Computed values

| Formula | Symmetry | Case | Method | Remark | Result | expt. |
|---|---|---|---|---|---|---|
| BaSrCa2Zn2Te6 | Amm2 | - | r²SCAN+D3(BJ) | - | V/N 32.0 Å³ per atom | - |
| rhombohedral CsNdO2 | R-3m, no. 166 | pressurized to 2 GPa | GGA-PBEsol | - | unit-cell parameter a 3.584 Å; mass per unit volume 6.872 g/cm³; mean nearest-neighbour distance 2.530 Å | CsNdO2 (β-RbScO2 type, P-6m2) at ambient pressure: density 6.28 g/cm³ (powder) |
| monoclinic In2AlGa3As4Sb2 | Cm, no. 8 | - | DFT-LDA | - | energy relative to the composition-weighted average of InGa2As2Sb and InAl2As2Sb in their Cm forms 7.651 meV per atom | - |
| KAsS2 | P-3m1 | - | BEEF-vdW | - | V/N 24.1 Å³ per atom | - |
| tetragonal MgCdZn2S4 | P-42m, no. 111 | - | GGA-PBEsol | - | single-crystal elastic constant C13 58.74 GPa; single-crystal elastic constant C33 92.59 GPa; single-crystal elastic constant C44 33.12 GPa; Poisson's ratio (Voigt–Reuss–Hill average) 0.341; longitudinal wave velocity of the polycrystalline aggregate 5.104 km s⁻¹; transverse wave speed c_T in a polycrystalline solid 2.506 km s⁻¹ | - |
| SrPdAuSi2 | F222 | - | GAM | - | V/N 19.0 Å³ per atom | - |
| monoclinic SrCaLa2Pt8 | C2/m, no. 12 | - | r²SCAN+SOC | - | formation energy from the elements -0.95 eV/atom | - |
| Mn2N | Pnnm | - | HSE | doubtful: it relaxed to a cell whose proportions differ from the given one's by over 8% | total magnetic moment per atom 2.98 μ_B/atom | - |
| tetragonal CaSnO2S | P4mm, no. 99 | - | rMS-RPBEl | doubtful | hole effective mass (harmonic mean over directions) 1.236 m_0 | - |
| triclinic Zn6S2TeSe3 | P1, no. 1 | -0.75% uniaxial deformation along [001] | r²SCAN | - | unit-cell parameter a 6.923 Å; cell length b 6.920 Å; cell length c 6.865 Å; mass per unit volume 5.064 g/cm³; mean nearest-neighbour distance 2.390 Å; minimum first-shell distance around Te 2.592 Å | - |
| wurtz-stannite Ag2CdSiS4 | - | under biaxial strain of +2.4% in the (010) plane, other dimensions fixed | GGA-PBEsol | - | lowest Γ-point phonon frequency excluding acoustic modes (imaginary reported as negative) 36.62 1/cm | - |
| orthorhombic K2PdClBr3 | Amm2, no. 38 | - | r²SCAN | - | unit-cell parameter a 4.240 Å; cell length b 10.13 Å; cell length c 10.66 Å; mass per unit volume 3.336 g/cm³; mean nearest-neighbour distance 2.644 Å | - |
| cubic W | Pm-3n, no. 223 | -1.5% isotropic strain within the (001) plane | GFN1-xTB (tight binding) | without LO-TO splitting | highest-frequency Γ mode without LO–TO splitting 429 1/cm | - |
| MgNi2AuN | P4/mmm | - | HSE | - | V/N 12.0 Å³ per atom | - |
| monoclinic ZrV2S2Se4 | C2, no. 5 | - | rev-vdW-DF2 | - | total magnetic moment per atom 0.24 μ_B/atom | - |
| tetragonal Y2NBi | P4/nmm, no. 129 | +1% isotropic strain within the (110) plane | GGA-PBEsol | without LO-TO splitting | highest-frequency Γ mode without LO–TO splitting 496 1/cm | - |